Computed values

According to r2SCAN+rVV10, C6H10BF4N3O2 (P21) has a ΔHf of -0.93 eV/atom.
According to r2SCAN meta-GGA, TaVW4Mo2 (P-4m2) has a ΔHf of -0.10 eV/atom.
At the r2SCAN+U level, BaCoF5 (P212121) shows a ΔHf of -3.10 eV/atom.
At the r2SCAN meta-GGA level, Ti5SnSi2 (I4/mcm) shows a ΔHf of -0.65 eV/atom.
At the r2SCAN meta-GGA level, Ti3AgN (Pm-3m) shows a ΔHf of -0.87 eV/atom.
At the r2SCAN meta-GGA level, RbLaP4O12 (P21) shows a ΔHf of -2.67 eV/atom.
At the r2SCAN meta-GGA level, Ac2Ir5B4 (Fmmm) shows a ΔHf of -0.72 eV/atom.
According to r2SCAN meta-GGA, SrCu3Au2 (P6/mmm) has a ΔHf of -0.30 eV/atom.
At the r2SCAN+rVV10 level, LaPt4Bi12 (Im-3) shows a ΔHf of -0.27 eV/atom.
According to r2SCAN meta-GGA, CuZnP (P3m1) has a ΔHf of -0.14 eV/atom.
According to r2SCAN meta-GGA, CaLaCo4Ge4 (P4/mmm) has a ΔHf of -0.46 eV/atom.
At the r2SCAN+U+rVV10 level, LiCoBr3 (Ama2) shows a ΔHf of -1.05 eV/atom.
According to r2SCAN meta-GGA, Ca5YbO6 (C2/m) has a ΔHf of -3.21 eV/atom.
At the r2SCAN meta-GGA level, NaAmIrH6 (F-43m) shows a ΔHf of -0.57 eV/atom.
According to r2SCAN meta-GGA, Ti6PdGe2 (P-62m) has a ΔHf of -0.53 eV/atom.
According to r2SCAN meta-GGA, Cu2ZnInSe4 (I-42m) has a ΔHf of -0.53 eV/atom.